{"formula": "uncovered Ru(0001) compared with a SiOCH surrogate, methylated amorphous SiO2 carrying 2.8 Si-bound CH3 and 1.4 OH per nm²", "case": "initial uptake of bis(ethylcyclopentadienyl)ruthenium after the inhibitor acetylacetone (enol) (100 Pa; a layer with a one-molecule gap in each cell wherever it stays), P_prec = 10 Pa", "xc": "transition-state theory on rev-vdW-DF2//r2SCAN+rVV10 (no better than guessing on published processes)", "remark": "this method missed its lab check on sticking probabilities; first steps on ideal surfaces, not a film's selectivity; one patch of a glass that a learned potential made; the limits are for a further step that takes 1 s or no time; the slab may have a lower form; this approach missed its lab check on selectivity; uptake on Ru(0001) may be too high; uptake on SiOCH may be too high", "lower bound on the orders of magnitude by which uptake is faster on Ru(0001) than on SiOCH at 150 °C": 17.8, "upper limit of log10(R_Ru(0001)/R_SiOCH) for uptake at 150 °C": 20.7}